Calculated properties

indium gallium zinc oxide (R3m, #160), P dopant on an In site (PIn) by DD-RSH-CAM (remark: this charge state isn't settled) => distance from the P atom to its nearest neighbour, O (charge +2) 1.76 Å, displacement of the P atom from the lattice site (charge +2) 0.01 Å, distance from the P atom to its nearest neighbour, O (charge +1) 1.76 Å, displacement of the P atom from the lattice site (charge +1) 0.01 Å